crystal  space group  case  method  remark  result
Zr3Cu4Ge2  P-62m  -  GGA-PBEsol  doubtful  resistivity ρ at 300 K 80 micro-ohm cm
TaWS2Se2  P3m1  -  optB88-vdW  -  formation enthalpy -0.9 eV per atom
CuPt-type In0.5Al0.5P  -  under 6 GPa pressure  GFN1-xTB (tight binding)  -  average volume per atom 22 Å³/atom
KRbLaYTe4  P2/m  +1.6% (001) biaxial strain, out-of-plane dimension fixed  PET-OMat-S (machine-learned potential)  without LO-TO splitting  highest-frequency Γ mode without LO–TO splitting 151 cm-1
W2Mo  Cmmm  -  MACE-MPA-0 (machine-learned potential)  without LO-TO splitting  highest-frequency Γ mode without LO–TO splitting 238 cm-1
GaVO4 (gallium orthovanadate)  F-43m  -  r²SCAN  -  formation enthalpy -2.3 eV per atom
Y2RuNiZn  Imm2  +2% (001) biaxial strain, out-of-plane dimension fixed  r²SCAN+rVV10  -  near-Fermi-level density of states (DOS, window half-width ≈ 0.2 eV) 0.649 states/eV per atom; E(ε) − E(0) 10.44 meV/atom; average of the two in-plane principal stresses (tension taken as positive) 4.162 GPa
AgCdPO4  I-4  -  TASK  -  CBM effective mass 0.46 mₑ